* SnCdSSe in P2/m: HSE03 (remark: doubtful) extinction coefficient κ (λ = 589 nm) 2.009
* P4Se2S3 in C2/c: r²SCAN-L (remark: doubtful) extinction coefficient κ (λ = 589 nm) 0.960
* ordered W0.75Mo0.25O3 in I4mm: TASK (remark: doubtful) extinction coefficient κ (λ = 589 nm) 0.112
* W-V compound W5V3 in Cmmm: LAK (remark: doubtful) extinction coefficient κ (λ = 589 nm) 3.571
* calcium rhenium fluoride (CaReF6) in R-3, under uniaxial strain of -1.6% in the [0001] direction: GGA-PBEsol extinction coefficient κ (λ = 589 nm) 0.000
* hafnium cobalt carbide (HfCoC2) in P4/nmm: r²SCAN (remark: doubtful: two programs disagree under PBEsol) extinction coefficient κ (λ = 589 nm) 2.413, extinction coefficient κ (λ = 193 nm) 2.134
* SbAs3Se2Te4 in Pm: rev-vdW-DF2 (remark: doubtful) extinction coefficient κ (λ = 589 nm) 6.518
* CO2 in P42/mnm, P = 4 GPa: DSH extinction coefficient κ (λ = 589 nm) 0.000, extinction coefficient κ (λ = 193 nm) 0.000